{"formula": "monoclinic ordered PbS0.8Te0.2 (110) surface", "sg": "C2/m", "case": "d_slab = 8.2 Å", "xc": "r2SCAN+rVV10", "remark": "doubtful: it includes the strain energy of another functional's geometry", "E_surf [J/m2]": 0.49}
{"formula": "bcc In (001) surface", "case": "d_slab = 17.1 Å", "xc": "PET-OMat-S (machine-learned potential)", "E_surf [J/m2]": 0.39, "experimental value": "In (phase not stated): mean surface energy = 0.674 J/m² (high temperature, printed temperature unit doubtful)"}
{"formula": "monoclinic ordered NiGe0.5Si0.5 (010) surface", "sg": "P2_1/m", "case": "d_slab = 3.4 Å", "xc": "DFT-PBE", "remark": "doubtful: it includes the strain energy of another functional's geometry", "E_surf [J/m2]": 1.41}
{"formula": "InGaAlAs3", "sg": "P3m1", "case": "(11-20) surface, 4.1 Å film", "xc": "PET-OMat-S (machine-learned potential)", "E_surf [J/m2]": 0.43}